Simulation summary

orthorhombic Sb2Se3 (space group No. 62), isolated sheet, N = 2 layers; PBE+D3(BJ); mean distance to the nearest neighbour: 2.675 Å; height between the outermost atoms: 11.24 Å; mean spacing of the layers: 5.967 Å